Simulation summary

Compound & Space group & System & Functional & Remark & Result \\
\hline
ordered ZnSnAs1.5P0.5 & C2, #5 & - & vdW-DF-cx & - & mean atomic volume 25.3 Å3/atom \\
NbV5C4 & P4/m & - & GFN1-xTB (tight binding) & doubtful: it relaxed to a cell whose proportions differ from the given one's by over 8% & mean atomic volume 9.0 Å3/atom \\
Ni5CuAl4 & P4/mmm, #123 & on the lattice of Ni5CuGa4 & r²SCAN & - & DOS within ~0.2 eV of EF 0.449 states/eV per atom \\
K2NaGeOF5 & I4mm, #107 & +0.75% biaxial strain in the (110) plane & GGA-PBEsol & - & orientationally averaged effective hole mass (harmonic average) 2.532 mₑ; E_strained − E_unstrained 0.125 meV per atom; mean in-plane stress σ∥ (positive = tensile) 0.640 GPa \\